{"compound": "Ti2NbSn", "space_group": "Fm-3m", "method": "PBEsol", "shear modulus of elasticity [GPa]": 43, "tensile modulus [GPa]": 118}
{"compound": "Pb2SiS4", "space_group": "P21/c", "method": "r2SCAN", "net magnetization [μB per atom]": 0.00}
{"compound": "CdSb4Te7", "space_group": "P-3m1", "method": "optB86b-vdW", "mean atomic volume [Å^3/atom]": 31.6}
{"compound": "Cd2ZnS3", "space_group": "Imm2", "method": "DD-RSH-CAM with spin-orbit coupling", "calculated energy by which the lowest direct gap exceeds the band gap with the DD-RSH-CAM functional [eV]": 0.00}
{"compound": "rutile SnO2(1 0 1) surface", "method": "r2SCAN+U", "surface formation energy [J/m²]": 1.74}
{"compound": "Hg2GeSiAs4", "space_group": "I-4", "method": "a learned potential, on slabs that it relaxed and DFT didn't", "Wulff-averaged surface energy from slabs optimized by a machine learning interatomic potential without DFT relaxation [J/m²]": 0.73, "surface area share of the dominant form in the equilibrium morphology (slabs relaxed by ML potential, not DFT) [%]": 21, "flatness of the Wulff polyhedron based on surface slabs relaxed only with a machine-learned force field": 1, "elongation of the Wulff polyhedron based on surface slabs relaxed by a machine-learned force field instead of DFT": 1.02, "sphericity Ψ of the Wulff construction from slabs optimized with a machine-learned interatomic potential and not with DFT": 0.96}
{"compound": "SrAu4Cd2", "space_group": "I4/mmm", "method": "r2SCAN", "net magnetization [μB per atom]": 0.00}
{"compound": "Au2InAlO4", "space_group": "P-3m1", "method": "r2SCAN", "net magnetization [μB per atom]": 0.00}